DFT results

According to PET-OMat-S (machine-learned potential), the (100) face of In<sub>2</sub>GaSb<sub>3</sub> (space group I-4m2, #119) (4.6 Å thin film) has a γ<sub>surf</sub> of 0.32 J/m2.
According to DFT (PBEsol), Hf4TiN5 (space group I4/mmm) has a c<sub>33</sub> of 593.9 GPa, a c<sub>44</sub> of 134.9 GPa, a Poisson's ratio from the Hill-averaged bulk and shear moduli of 0.241, a polycrystalline P-wave velocity of 6.438 km s⁻¹, a speed of sound (shear waves, polycrystal) of 3.762 km s⁻¹ and an elastic Debye temperature θ<sub>D</sub> of 557.5 K.
At the PBE+D3(BJ) level, the (010) face of In<sub>4</sub>GaP<sub>4</sub>As (space group Cm, #8) (8.2 Å thin film) (remark: doubtful: it includes the strain energy of another functional's geometry) shows a γ<sub>surf</sub> of 0.81 J/m2.
At the DFT (PBE) level, RuPd2NiGe2 (space group P-4m2) shows a D(E) averaged from about 0.4 eV below to about 0.4 eV above E<sub>F</sub> of 0.720 states/eV per atom.